OH-terminated amorphous SiO<sub>2</sub> (4.1 OH nm⁻²), reaction O-H* + RuCp2 → O-Ru(C5H5)* + CpH (RuCp2 = bis(cyclopentadienyl)ruthenium), 1.45 nm² supercell / r2SCAN+rVV10 (remark: includes a surface proton's move; one patch of a glass that a learned potential made; the reference surface relaxed to a lower form; the slab has a lower form) / r(Ru–O) for the bond formed, product structure 2.16 angstrom